Computed values

DD-r²SCAN gives the calcium-gallium pair (Ca_Ga–Ga_i) in wurtzite gallium nitride (charge-state-specific ground-state geometry) (remark: not checked against measurements) a V_rel (q = 0) of 29.3 Å^3, a slope of the defect formation energy versus biaxial strain in the (001) plane (tensile positive) for charge state 0 of -394 meV/%, a dE_f/dε for uniaxial stress ∥ [100] (ε > 0 in tension, q = 0, min. over orientations) of -190 meV/% and a strain derivative of the defect formation energy for uniaxial stress along [100] (tensile strain positive), charge state 0, maximum over defect orientations of -78 meV/%.
RPBE on r²SCAN geometries predicts that lithium diffusion by exchange with a vacancy in hexagonal niobium diboride (NbB2) in P6/mmm (substitutional on the Nb site, paired with V_Nb) (remark: the same calculation in r2SCAN missed its lab check) has an activation energy of diffusion at a fixed vacancy concentration of 5.71 eV.
LC-ωPBE-D3(BJ)/SMD//B3LYP-D4 gives Si–O bond cleavage by aqueous F⁻ in the low-k organosilicate cluster model Si(CH3)(OH)2-OSiH3 (no explicit water beyond the model, etchant concentration 1 mol·L⁻¹, associative mechanism) (remark: this method missed its lab check; with so few waters the barrier may be far off) a Δ‡G at 25 °C (greatest increase from the reactants or any preceding local minimum) of 42.5 kJ mol⁻¹ and a log10(k_Eyring/s⁻¹) per bond at 25 °C with 1 mol/L etchant of 5.4.
r²SCAN on HSE06 geometries gives the zinc-vacancy pair (Zn_Al–V_N) in 2H-aluminum nitride (charge -1, spin 1/2, about Cs symmetry, nucleus: Al with 4 N at 1.87 to 1.89 Å, 3.05 Å from the atom with the most spin) (remark: the isotropic part lacks core polarization) a ²⁷Al isotropic hyperfine coupling constant of 17.1 MHz and an axial part b of the aluminum-27 hyperfine interaction (A∥ = A_iso + 2b) of 1.39 MHz.